Ti2MoSn (Ama2) | PBEsol (remark: doubtful) | intrinsic resistivity at 300 K 171.9 μΩ cm